We ran r2SCAN+U on orthorhombic gadolinium chromite (remark: the magnetic order is undecided) and found that its magnetic moment per atom is 0.00 Bohr magnetons per atom.
When ScMgNb in #129 is calculated with r2SCAN, the bulk modulus B$_{0}$ is 66 GPa.
When InMo$_{3}$Te$_{3}$ in #176 is calculated with r2SCAN+rVV10, the cell volume per atom is 25.3 Å³/atom.
We ran r2SCAN+rVV10 on Hg$_{2}$ZnTeS$_{2}$ in #36 and found that its ρ is 6.99 g/cm3, its formation energy with respect to competing phases is 93 meV/atom and its atomization energy per atom is 2.34 eV per atom.
We ran r2SCAN on ditungsten trinitride in #194 and found that its magnetic moment per atom is 0.00 Bohr magnetons per atom.
We ran r2SCAN+DMFT at 600 K with a fixed double counting on MoMn$_{2}$B$_{4}$ in #71 and found that its magnetic-ion character at the poorer band edge in DMFT, set to 0 if gapless or if a wide band determines the gap is 0.00 %.
When V$_{2}$SiO$_{5}$ in #141 is calculated with HSE06, the E$_{form}$ is -2.85 eV per atom.
We ran r2SCAN on BaSrMgTeO$_{6}$ in #216 and found that its ρ is 6.08 g/cm3, its formation energy with respect to competing phases is 10 meV/atom and its atomization energy per atom is 5.01 eV per atom.
When the (010) MnCo$_{5}$ surface in #65 is calculated with r2SCAN, the surface energy σ is 2.38 J m-2.
We ran r2SCAN on potassium aluminium hydride in #123 and found that its E$_{form}$ is -0.24 eV per atom. Experimentally, KAlH4 (Pnma) has a formation enthalpy of -183.7 kJ/mol (single crystal, 298 K).
We ran HSE06 on theta-aluminium oxide and found that its theoretical smallest direct gap is 6.88 eV. Experimentally, Al2O3 (α, R-3c) has a band gap of 8.8 eV (300 K).
We ran r2SCAN+rVV10 on Ca3TeO6 in P21/c and found that its magnetic moment per atom is 0.00 Bohr magnetons per atom.
When CsFeF$_{3}$ in #15 is calculated with r2SCAN+U, the magnetic moment per atom is 0.27 Bohr magnetons per atom. Experimentally, CsFeF3 (6H, P63/mmc) has a saturation moment per atom of 0.28 μB.
When the (151) V$_{2}$RuB$_{2}$ surface in #65 is calculated with r2SCAN, the surface energy σ is 3.46 J m-2.
When alpha-BaZn2As2 in Pnma is calculated with r2SCAN, the theoretical smallest direct gap is 0.54 eV.
We ran r2SCAN+rVV10 on V$_{3}$AsTe$_{3}$ in #176 and found that its magnetic moment per atom is 0.00 Bohr magnetons per atom.
We ran r2SCAN on AgCd$_{2}$F$_{5}$ in #156 and found that its ρ is 5.98 g/cm3, its formation energy with respect to competing phases is 79 meV/atom and its atomization energy per atom is 3.26 eV per atom.
When bismuth oxysulfide in #58 is calculated with r2SCAN, the shear modulus G is 30 GPa and the Young modulus is 77 GPa.
We ran r2SCAN+rVV10 on the (111) ordered AuBr$_{0.5}$Cl$_{1.5}$ surface in #2 and found that its surface energy σ is 0.21 J m-2.
When IrPS in #198 is calculated with HSE06, the cell volume per atom is 14.9 Å³/atom.
We ran HSE06 on Mg(BF4)F in C2/c and found that its theoretical smallest direct gap is 10.05 eV.
When the (010) MnP-type iron monophosphide surface in #62 is calculated with r2SCAN, the surface energy σ is 1.94 J m-2.
When Li2MgH4 in P4122 is calculated with HSE06, the theoretical VBM–CBM gap is 4.64 eV.
We ran r2SCAN+U on Fe$_{2}$O(SO$_{4}$)$_{2}$ in #12 and found that its E$_{form}$ is -1.61 eV per atom.
We ran AFQMC on cohesion (with the RPA's size correction) on CsCa(NO$_{2}$)$_{3}$ in #146 and found that its AFQMC cohesive energy is 4.13 eV per atom and its ratio of the correlation contribution to the total cohesive energy is 56 %.
We ran r2SCAN on erbium orthovanadate in #141 and found that its E$_{form}$ is -3.32 eV per atom.
We ran r2SCAN on the (001) TaCoB$_{2}$ surface in #62 (non-spin-polarized) and found that its work function is 4.81 eV.
When Sr$_{2}$Sn(OH)$_{8}$ in #14 is calculated with r2SCAN+rVV10, the magnetic moment per atom is 0.00 Bohr magnetons per atom.
We ran PET-OMat corrected by r2SCAN, by classical dynamics at 300 K on MnHfF6 in Fm-3m and found that its linear thermal expansivity at room temperature by molecular dynamics using an interatomic potential corrected by density functional theory is -1.5 10⁻⁶/K.
When InSiTe$_{3}$ in #162 (carriers: electrons) is calculated with PBEsol, with the gap widened to HSE06's, the optical dielectric constant ε$_{∞}$ with the gap opened to match HSE06 is 11.8 and the static relative permittivity ε$_{r}$ with the bandgap opened to match HSE06 is 19.0.
We ran r2SCAN+rVV10 on the (001) MgMnTe$_{2}$ surface in #115 and found that its surface energy σ is 0.56 J m-2.
When ordered WTe$_{0.5}$S$_{1.5}$ in #156 is calculated with HSE06, the theoretical smallest direct gap is 1.33 eV and the theoretical band gap including spin-orbit coupling is 0.75 eV.